Within PET-MAD-S 1.6 (machine-learned potential), spinel Si3N4 (under 20 GPa) is found to have a H − H(I-43d) of -87.88 meV per atom.